{"formula": "ZrSi2-type HfSi2", "case": "single antimony impurity atom", "xc": "r2SCAN meta-GGA", "remark": "it replaces Si", "heat of solution ΔH_sol at the solubility limit [eV]": 1.19, "volume change [Å³ per solute atom]": 10.1}
{"formula": "Sn2Mn3", "sg": "Pnma", "case": "single scandium impurity atom", "xc": "r2SCAN meta-GGA", "remark": "it replaces Mn", "heat of solution ΔH_sol at the solubility limit [eV]": 0.67, "volume change [Å³ per solute atom]": 13.1, "μ_solute [μB]": -0.2}